First-principles data

## CuFe2(AsO4)2(OH)2 [P-1]
r2SCAN+U results
calculated energy band gap: 1.93 eV

## Cs2Se [P4/mmm]
HSE results
calculated minimum direct energy gap: 1.51 eV

## NaBO2 [Pna21]
r²SCAN results
elastic shear modulus: 97 GPa
elastic modulus: 243 GPa

## O7Pa2Si [I222]
HSE results
calculated energy band gap: 4.14 eV

## BiInK2 [Ibca]
r²SCAN results
net magnetic moment μ: 0.00 Bohr magnetons per atom

## AlGe2Pd6 [P-62m]
GGA-PBE results
bulk modulus K: 148 GPa

## BeKP [P213]
r²SCAN results
average volume per atom: 20.1 Å³ per atom

## Ga9Ir2Np3 [Imm2]
r²SCAN results
density ρ: 10.87 g/cm3
formation energy with respect to competing phases: 42 meV per atom
cohesive energy: 4.34 eV/atom
DOS at EF: 0.34 per eV per atom

## CaLi2O4Ti [Pmn21]
r²SCAN results
formation enthalpy: -2.93 eV/atom

## KLuO2 [R-3m]
HSE results
calculated energy band gap: 5.55 eV

## AgCoF3 [Imma]
r2SCAN+U results
formation enthalpy: -1.89 eV/atom

## AlF6Y [Fm-3m]
r2SCAN0 results
formation enthalpy: -4.26 eV/atom

## MnUO4 [Imma]
r2SCAN+rVV10 results
net magnetic moment μ: 0.83 Bohr magnetons per atom

## CuO2Zn [P42/mmc]
constrained RPA (on r2SCAN's bands without spin) results
ion-to-ion electron-transfer cost over the orbitals' spread due to hopping: 2.45
frontier d-band interaction-to-bandwidth ratio U/W (cRPA): 2.45
Hubbard parameter U of the frontier d bands in the constrained random-phase approximation: 3.1 eV

## SmNiO3 [Pnma]
r2SCAN+U results
remark: 4f moments left out
maximum local magnetic moment: 1.45 μ_B
magnetization: 0.21 T
FM stabilisation energy against the most favourable competing order: 34 meV per magnetic atom

## AlFe3Ir4 [P4/mmm]
r²SCAN results
average volume per atom: 13.4 Å³ per atom